| Formula | Symmetry | System | Method | Remark | Result |
|---|---|---|---|---|---|
| CdInSbS | R3m | (11-20) surface, 8.8 Å film | HSEsol | - | theoretical direct band gap 1.759 eV |
| Al$_{2}$Cu$_{3}$CoHf$_{2}$ | P3m1 | - | r2SCAN+SOC | - | electronic density of states near the Fermi level (within about 0.4 eV) 0.468 states/eV per atom |
| NaLi$_{2}$Ba$_{3}$SbBi$_{2}$ | Amm2 | - | PBEsol | - | electron effective mass m* 0.27 m₀ |
| Pt3B2 | R-3c | - | PET-OMAD-S (machine-learned potential) | - | C$_{44}$ 124.9 GPa; Poisson's ratio (Voigt–Reuss–Hill average) 0.353; isotropic aggregate V$_{P}$ 4.697 km s⁻¹; isotropic aggregate V$_{S}$ 2.238 km s⁻¹; θ$_{D}$ from the mean sound velocity 326.5 K |
| AuYSrSe$_{3}$ | - | (010)-oriented film, ~8 Å thick, indexed on the ordered crystal's axes, outermost Se replaced by S | rev-vdW-DF2 | - | EA 3.78 eV |
| Zn$_{2}$Mg$_{2}$Sr | I4/mmm | (100) slab, t$_{film}$ = 8.8 Å | HSEsol | - | E$_{vac}$ − E$_{F}$ 3.33 eV |
| TaScN$_{2}$ | P6$_{3}$/mmc | (11$\bar{2}$0) slab, t$_{film}$ = 7.6 Å | PBEsol | - | E$_{vac}$ − E$_{F}$ 3.57 eV |
| Mg2Pb5S4Se3 | R3m | neutral S vacancy (site 3 of 4), 42-atom cell | HSEsol | - | theoretical largest spacing between adjacent energy levels near the Fermi level 0.662 eV; theoretical highest occupied to lowest unoccupied eigenvalue gap 0.662 eV |
| Al$_{2}$MnGe | Cmcm | (001) slab, t$_{film}$ = 15.7 Å | PBEsol+DMFT | - | largest screened d-shell local moment in the paramagnetic phase 0.742 Bohr magnetons; maximum instantaneous local moment of a d shell 2.043 Bohr magnetons; m*/m$_{band}$ 1.917 |
| Pu3Ga | Pm-3m | (111) surface, 10.3 Å film | PBEsol | not the ground state; doubtful: differences from other cells or methods may come from unequal k-meshes, smearings or other settings | maximum local spin moment 5.221 Bohr magnetons |
| V6Co5Ir | Immm | - | PBEsol | - | heat of formation -0.13 eV atom⁻¹ |
| Co$_{9}$ThSi$_{2}$ | I4$_{1}$/amd | neutral V$_\text{Co}$ center (10-fold site), cell size N$_{atoms}$ = 24 | HSE06 | - | electronic density of states near the Fermi level (within about 0.4 eV) 0.357 states/eV per atom; spin polarization around the Fermi energy 0.29 %; total spin moment m$_{s}$ of the cell 28.11 Bohr magnetons; maximum local spin moment 1.932 Bohr magnetons |
| Co$_{2}$RhNb | P4/mmm | Cu$_\text{Rh}$ center, site fraction 1/8 | MS1 | doubtful: it includes the strain energy of another functional's geometry | substitution energy E$_{sub}$ 1.07 eV |
| MoPt2-type Pt$_{2}$W | - | (010) slab, t$_{film}$ = 3.9 Å | PBEsol | - | electronic density of states near the Fermi level (within about 0.2 eV) 1.217 states/eV per atom |
| PdTiSi | P$\bar{6}$2m | - | r2SCAN | - | electronic density of states near the Fermi level (within about 0.4 eV) 0.575 states/eV per atom |
| φ-Al$_{10}$Mn$_{3}$ | - | Re$_\text{Mn}$ center, site fraction 1/6 | PBEsol | - | electronic density of states near the Fermi level (within about 0.4 eV) 0.487 states/eV per atom; spin polarization around the Fermi energy 7.93 %; total spin moment m$_{s}$ of the cell 3.664 Bohr magnetons; maximum local spin moment 0.968 Bohr magnetons |